DFT results

[HISS] Ni3Si (trinickel silicide) in I4/mmm, neutral nickel vacancy defect (site 3 of 3), 32-atom supercell: density of states within about 0.4 eV of the Fermi level = 0.455 states/eV per atom
[HISS] V3Rh2 in I4/mmm: density of states within about 0.2 eV of the Fermi level = 0.719 states/eV per atom
[PET-OMat-S (machine-learned potential)] D019 WCo3 in P63/mmc, Ni substituting for Co, 1 in 18: substitution energy = 0.05 eV
[GGA-PBEsol] Fe2Ir5Ni2, (001) film, about 11 Å thick (on the ordered crystal's own axes), with Cu for the outermost Fe: work function = 5.24 eV
[MS-B86bl] Cs2TeCl4Br2 in I4/mmm, neutral chlorine vacancy defect, 36-atom supercell: calculated gap between filled and empty levels = 0.833 eV
[GGA-PBEsol] FeSb2Se4 in P-1, phosphorus dopant on a selenium site (site 2 of 4), site fraction 1/16 (remark: not the ground state; doubtful): substitution energy = -0.11 eV
[HSE06 hybrid DFT] Ni6In2C in Fm-3m (remark: doubtful: it includes the strain energy of another functional's geometry): energy of formation = -0.12 eV per atom
[mBEEF] VS2 (vanadium(IV) sulfide) in Cmce, nanosheet, 3-layer slab (remark: doubtful): ionization potential = 6.01 eV
[HSE06 hybrid DFT] Cd4HgS4Te (100) surface in Imm2, slab thickness = 8.5 Å: calculated band gap = 1.64 eV
[HSE06 hybrid DFT] V2PtSi2 (100) surface in P4/mbm, slab thickness = 12.4 Å (remark: doubtful): work function = 4.08 eV
[MGGAC] CsYIn2Br6 in R3, neutral In vacancy (site 2 of 2), 30-atom cell: net spin moment of the cell = 1.007 μB, largest spin moment on one atom = 0.558 μB
[HSE06 hybrid DFT] Ta11Ru in Immm: density of states within about 0.4 eV of the Fermi level = 0.848 states/eV per atom